First-principles data

r2SCAN gives SrPd4As6 (C2/c) a mean Bader charge (Sr) of 1.48 e, a mean Bader charge (Pd) of -0.28 e and a mean Bader charge (As) of -0.06 e.
r2SCAN gives the Ir-Pt-Zn compound Ir₂PtZn₆ (P6/mmm, hexagonal) a mean Bader charge (Ir) of -0.84 e, a mean Bader charge (Pt) of -0.83 e and a mean Bader charge (Zn) of 0.42 e.
r2SCAN+rVV10 predicts that C₁₆H₁₄N₄O₂ (P1̄, triclinic) has a mean Bader charge (C) of 0.24 e, a mean Bader charge (H) of 0.16 e, a mean Bader charge (O) of -1.23 e and a mean Bader charge (N) of -0.89 e.
r2SCAN predicts that BaAcMnN₄ (barium actinium manganese nitride) (P2₁/m, monoclinic) has a mean Bader charge (Ba) of 1.51 e, a mean Bader charge (Mn) of 1.56 e, a mean Bader charge (Ac) of 2.11 e and a mean Bader charge (N) of -1.30 e.